Calculated properties

r2SCAN+rVV10 run on InP (110) surface, bare before adsorption, with 16.3 × 10¹⁴ F atoms/cm² adsorbed, removal of one surface atom as InF3(g), 1.47 nm^2 surface supercell (remark: not checked against measurements; a rebuilt layer, which a real surface needn't reach; an upper bound) finished: energy cost of removal at the easiest site found, with any ligands abstracted from the surface = 3.87 eV
RPBE//r2SCAN+rVV10 run on GaN(0001) surface precovered with 3/4 ML OH and 1/4 ML H₂O atop Ga, with 5.7 HCl per nm² then adsorbed, removal of one surface atom as NH3(g), 1.05 nm^2 surface supercell (remark: not checked against measurements; a rebuilt layer, which a real surface needn't reach; an upper bound; the polar slab has an unscreened field; the starting surface has a lower form) finished: energy cost of removal at the easiest site found, with any ligands abstracted from the surface = 0.47 eV